{"compound": "TaCl₄(OH)⁻(g) → TaCl₄⁻(g) + OH(g)", "method": "ωB97M-V//ωB97X-D3(BJ)", "remark": "not checked against measurements; a ground state's spin is unsure", "dissociation energy at 0 K [eV]": 4.81}
{"compound": "the gas-phase dissociation ClCO⁺ → CCl + O⁺", "method": "ωB97M-V//ωB97X-D3(BJ)", "remark": "not checked against measurements; unsure, as CCSD(T) disagrees", "dissociation energy at 0 K [eV]": 12.72}
{"compound": "the gas-phase dissociation AlCl(NHMe)⁺ → Al(NHMe) + Cl⁺", "method": "ωB97M-V//ωB97X-D3(BJ)", "remark": "not checked against measurements", "dissociation energy at 0 K [eV]": 9.13}
{"compound": "gas-phase dissociation SnCl3(SMe)⁺ → SnCl3 + SMe⁺", "method": "ωB97M-V//ωB97X-D3(BJ)", "remark": "not checked against measurements", "dissociation energy at 0 K [eV]": 2.57}
{"compound": "CClBr₂⁻(g) → CClBr(g) + Br⁻(g)", "method": "ωB97M-V//ωB97X-D3(BJ)", "remark": "not checked against measurements", "dissociation energy at 0 K [eV]": 1.14}
{"compound": "gas-phase dissociation Zr(MeCp)2Me⁺ → Zr(MeCp)Me⁺ + MeCp", "method": "ωB97M-V//ωB97X-D3(BJ)", "remark": "not checked against measurements", "dissociation energy at 0 K [eV]": 4.79}
{"compound": "Mo(PF₃)₄⁻(g) → Mo(PF₃)₃⁻(g) + PF₃(g)", "method": "ωB97M-V//ωB97X-D3(BJ)", "remark": "not checked against measurements", "dissociation energy at 0 K [eV]": 2.00}
{"compound": "gas-phase dissociation Ga(NMe2)2⁻ → Ga(NMe2) + NMe2⁻", "method": "ωB97M-V//ωB97X-D3(BJ)", "remark": "not checked against measurements", "dissociation energy at 0 K [eV]": 2.17}
{"compound": "the gas-phase dissociation CF3OCH3⁺ → CF3O⁺ (much stretched) + CH3", "system": "parent molecule: methyl trifluoromethyl ether", "method": "ωB97M-V//ωB97X-D3(BJ)", "remark": "not checked against measurements; DFT may falsely share the charge between the ion's pieces", "dissociation energy at 0 K [eV]": 5.54}
{"compound": "gas-phase dissociation TeH(NMe2)⁻ (in loosely held pieces) → TeH⁻ + NMe2", "method": "ωB97M-V//ωB97X-D3(BJ)", "remark": "not checked against measurements", "dissociation energy at 0 K [eV]": 0.31}
{"compound": "gas-phase dissociation AlH(vinyl)⁻ → Al(vinyl)⁻ + H", "method": "ωB97M-V//ωB97X-D3(BJ)", "remark": "not checked against measurements", "dissociation energy at 0 K [eV]": 2.96}
{"compound": "gas-phase elimination of the OH⁻ anion from MgBr(OH)⁻ to leave MgBr", "method": "ωB97M-V//ωB97X-D3(BJ)", "remark": "not checked against measurements", "dissociation energy at 0 K [eV]": 3.55}
{"compound": "gas-phase dissociation TaCl3(OiPr)⁺ → TaCl2(OiPr) + Cl⁺", "method": "ωB97M-V//ωB97X-D3(BJ)", "remark": "not checked against measurements; spin-contaminated", "dissociation energy at 0 K [eV]": 10.88}
{"compound": "the gas-phase dissociation NiFCl⁻ → NiCl⁻ + F", "method": "ωB97M-V//ωB97X-D3(BJ)", "remark": "not checked against measurements; a ground state's spin is unsure", "dissociation energy at 0 K [eV]": 5.86}
{"compound": "gas-phase dissociation GaMe2(SiCl3)⁻ → GaMe2⁻ + SiCl3", "method": "ωB97M-V//ωB97X-D3(BJ)", "remark": "not checked against measurements", "dissociation energy at 0 K [eV]": 3.22}
{"compound": "SiH₂F⁺ formation from gaseous SiH₂FI⁺ by neutral loss of I", "method": "ωB97M-V//ωB97X-D3(BJ)", "remark": "not checked against measurements", "dissociation energy at 0 K [eV]": 1.54}
{"compound": "SiCl₂I⁻(g) → SiCl₂(g) + I⁻(g)", "method": "ωB97M-V//ωB97X-D3(BJ)", "remark": "not checked against measurements", "dissociation energy at 0 K [eV]": 1.42}
{"compound": "W(CF₃)Cl₅⁻(g) → WCl₅⁻(g) + CF₃(g)", "method": "ωB97M-V//ωB97X-D3(BJ)", "remark": "not checked against measurements; far from the other functionals", "dissociation energy at 0 K [eV]": 1.71}
{"compound": "the gas-phase dissociation ICN⁺ → CI⁺ + N", "system": "parent molecule: cyanogen iodide", "method": "ωB97M-V//ωB97X-D3(BJ)", "remark": "not checked against measurements; unsure, as CCSD(T) disagrees", "dissociation energy at 0 K [eV]": 6.20}
{"compound": "gas-phase dissociation SiMe3(CF3)⁺ → SiMe3⁺ + CF3", "method": "ωB97M-V//ωB97X-D3(BJ)", "remark": "not checked against measurements", "dissociation energy at 0 K [eV]": 0.44}
{"compound": "gas-phase dissociation tBuSH⁺ → StBu + H⁺", "system": "parent molecule: tert-butanethiol", "method": "ωB97M-V//ωB97X-D3(BJ)", "remark": "not checked against measurements", "dissociation energy at 0 K [eV]": 8.26}
{"compound": "the gas-phase dissociation InMe3(OH2)⁻ (in loosely held pieces) → InMe2(OH2)⁻ (as loosely held pieces) + CH3", "method": "ωB97M-V//ωB97X-D3(BJ)", "remark": "not checked against measurements", "dissociation energy at 0 K [eV]": 1.64}
{"compound": "gas-phase dissociation MoOCl(OEt)⁺ → MoOCl + OEt⁺ (rearranged)", "method": "ωB97M-V//ωB97X-D3(BJ)", "remark": "not checked against measurements", "dissociation energy at 0 K [eV]": 2.17}
{"compound": "the gas-phase dissociation SiCl2(OEt)⁺ → SiCl2⁺ + OEt", "method": "ωB97M-V//ωB97X-D3(BJ)", "remark": "not checked against measurements; a structure keeps a stray imaginary mode", "dissociation energy at 0 K [eV]": 5.43}
{"compound": "gas-phase dissociation ZrCl2(OEt)⁺ → ZrCl(OEt) + Cl⁺", "method": "ωB97M-V//ωB97X-D3(BJ)", "remark": "not checked against measurements; a ground state's spin is unsure", "dissociation energy at 0 K [eV]": 11.33}
{"compound": "gas-phase dissociation SiH2F(NsBu2)⁺ → SiH2(NsBu2) + F⁺", "method": "ωB97M-V//ωB97X-D3(BJ)", "remark": "not checked against measurements", "dissociation energy at 0 K [eV]": 16.16}
{"compound": "gas-phase dissociation ZnMe(SiMe3)⁻ → ZnMe + SiMe3⁻", "method": "ωB97M-V//ωB97X-D3(BJ)", "remark": "not checked against measurements; the ion is at best metastable", "dissociation energy at 0 K [eV]": 1.74}
{"compound": "removal of a neutral CO fragment from W(CO)₅(PH₃)⁺ in vacuum to leave W(CO)₄(PH₃)⁺", "method": "ωB97M-V//ωB97X-D3(BJ)", "remark": "not checked against measurements; far from the other functionals", "dissociation energy at 0 K [eV]": 1.74}
{"compound": "gas-phase dissociation SnMeBr3⁺ → SnMeBr2⁺ + Br", "method": "ωB97M-V//ωB97X-D3(BJ)", "remark": "not checked against measurements", "dissociation energy at 0 K [eV]": 0.87}
{"compound": "gas-phase dissociation BMe2(CH2tBu)⁺ → BMe(CH2tBu)⁺ + CH3", "method": "ωB97M-V//ωB97X-D3(BJ)", "remark": "not checked against measurements", "dissociation energy at 0 K [eV]": 0.92}
{"compound": "Ge(OH)₂⁺ formation from gaseous GeO(OH)₂⁺ by neutral loss of O", "method": "ωB97M-V//ωB97X-D3(BJ)", "remark": "not checked against measurements", "dissociation energy at 0 K [eV]": 2.89}
{"compound": "dissociation of GeOI₂⁻ into GeOI⁻ and I in the gas phase", "method": "ωB97M-V//ωB97X-D3(BJ)", "remark": "not checked against measurements", "dissociation energy at 0 K [eV]": 1.09}